Calculated properties

## amorphous InGaZnO4 (cooled at 3 K/ps), In atom (bonded to 5 O at 2.07 to 2.26 Å), defect-free, quenched sample 8
HSE06 on r²SCAN geometries results
remark: such values missed their lab check, which had only other elements; a learned potential made the glass; the sign means little, as η is near 1
quadrupole coupling C_Q of ¹¹⁵In: 159 MHz

## a free-standing (112) film of 8 cation layers cut from tetragonal (P42/nmc) Hf0.5Zr0.5O2, indexed on a 3.6 × 3.6 × 5.2 Å cell, Hf and Zr in alternate planes, with 4 H2O taken up on each face per 37 Å² cell
one-shot HSE06 on r²SCAN+rVV10 orbitals and geometries results
remark: not checked against measurements; it may have no barrier to the lower form; only metastable
energy relative to the bulk monoclinic (P21/c) phase and free H2O at 0 K: 10.7 meV per cation

## CrB-type NbB
optB88-vdW//rev-vdW-DF2 results
remark: not checked against measurements
formation energy: -0.7 eV/atom

## gas-phase reaction Mo2O2Cl8 → 2 MoOCl4
ωB97M-V//PBE0-D3(BJ) results
remark: not checked against measurements
dissociation enthalpy at 298 K: 39.5 kJ/mol

## ZrSi2-type HfSi2, c < a < b setting
r²SCAN + Boltzmann transport with electron-phonon scattering results
remark: this method missed its lab check on Hall coefficients for a constant mean free path; so anisotropic that a polycrystal's value can lie far from the mean
ordinary weak-field Hall coefficient at 295 K (negative if electron-like) (field along a): -17.8 ×10⁻¹⁰ m³/C
ordinary weak-field Hall coefficient at 295 K (negative if electron-like) (field along b): -1.41 ×10⁻¹⁰ m³/C
ordinary weak-field Hall coefficient at 295 K (negative if electron-like) (field along c): -21.1 ×10⁻¹⁰ m³/C
ordinary weak-field Hall coefficient at 295 K (negative if electron-like) (averaged over directions): -13.5 ×10⁻¹⁰ m³/C
phonon-limited Hall mobility at 295 K (from the means over directions): 83 cm²/(V s)

## amorphous multicomponent oxide with In, Ga and Zn cations in a mole ratio of 2:1:2, O atom (bonded to 1 In, 1 Ga and 2 Zn; 2.76 Å from the defect) at an O vacancy (charge +2; the missing O was bonded to 2 In and 2 Zn; nearest metals Zn at 1.8 Å, In at 2.3 Å, Zn at 2.9 Å, In at 2.9 Å and Zn at 3.2 Å)
r2SCAN meta-GGA results
remark: not checked against measurements; a learned potential made the glass; without the cell's charged background, about 0.2 eV higher per unit of positive charge; with the core hole its sign may differ
initial-state O 1s binding-energy shift (relative to its element's mean in the defect-free film): 0.44 eV
initial-state O 1s binding-energy shift (relative to the same atom without the defect): 0.08 eV

## α-cristobalite SiO2(101) with 4.9 single silanols per nm², band of the bend of OH bonded to Si (mixed with the motion of the slab's own bonds; Si-O stretch of OH bonded to Si; 2 modes per cell) at the reacting site before the step O-H* + InMe3 → O-InMe2* + CH4, 1.6 nm² cell
r²SCAN+rVV10 results
share of the named motion in the band: 54 %

## shorted capacitor of monoclinic (P21/c) ZrO2 (001) between Si-ended CoSi2(001) electrodes, 8 cation planes thick, clamped to the polar phase's lattice, twofold axis a along the polar phase's long axis, fluorite-type CoSi2 strained to fit the film, abrupt single-domain model
PBEsol with a finer k-mesh on r²SCAN+rVV10 geometries results
remark: not checked against measurements
energy relative to the same capacitor with a polar film: -33 meV per formula unit

## gas-phase dissociation AlMe2(CH2Ph)⁺ → AlMe2⁺ + CH2Ph
ωB97M-V//ωB97X-D3(BJ) results
remark: not checked against measurements
dissociation energy at 0 K: 1.61 eV

## hydrogen interstitial defect in amorphous In-Ga-Zn oxide of metal composition In:Ga:Zn = 2:1:3, averaged over sites
HSE06 hybrid DFT results
remark: a learned potential made the glass; not checked against measurements
lowest single-hop barrier (charge +1, the proton moves to another O): 0.55 eV

## Si(100)-(2×1), with one OH and one H on each dimer, and every OH on the same side of the row, C atom (in C4F5; bonded to 2 C, and to Si of the surface) of reacted hexafluorobutadiene (split into C4F5 (on Si) and F (on Si)), coverage 0.85 per nm²
r²SCAN ΔSCF on r²SCAN+rVV10 geometries results
remark: not checked against measurements; other products may be lower
core-level C 1s binding-energy shift (relative to C bonded to 2 C and F in gaseous C4F6): -4.78 eV
initial-state part of the C 1s shift (relative to C bonded to 2 C and F in gaseous C4F6): -2.61 eV
final-state (screening) part of the C 1s shift (relative to C bonded to 2 C and F in gaseous C4F6): -2.17 eV

## a 6-atom Ir cluster on bare NiAl(110), lowest form found, unreacted with the surface
RPBE results
remark: the same calculation in r2SCAN+rVV10 missed its lab check; a larger cell may hold a lower, longer shape; rests on an intact structure that is metastable against reacting with the surface
binding energy per atom against isolated adatoms (positive if bound): 0.63 eV
energy to detach one atom as an isolated adatom: 1.18 eV
energy per atom relative to the bulk metal: 0.95 eV
binding energy per atom against free atoms (positive if bound): 5.58 eV
energy to split into adsorbed clusters of 4 and 2 atoms: 1.49 eV
energy to split into adsorbed clusters of 3 and 3 atoms: 1.16 eV